Simulation summary

- rhombohedral AlBi2O6Sc (R3), neutral missing O atom (v_O) (next to 1 Al), pure-element reservoirs, 30-atom supercell: RPBE (remark: doubtful: it includes the strain energy of another functional's geometry) defect formation energy 4.16 eV
- Si3CGe2 (P3m1), neutral Si vacancy (next to 4 Ge), 24-atom cell, from the pure elements: PBEsol (remark: doubtful) defect formation energy 1.02 eV
- hexagonal thorium monosilicide (ThSi) (P6_3/mmc), neutral missing Si atom (v_Si), Si-rich limit, 32-atom supercell: r2SCAN defect formation energy 1.99 eV
- CdAs2O6 (P-31m), neutral As vacancy, 27-atom cell, from the pure elements: PBEsol defect formation energy 11.94 eV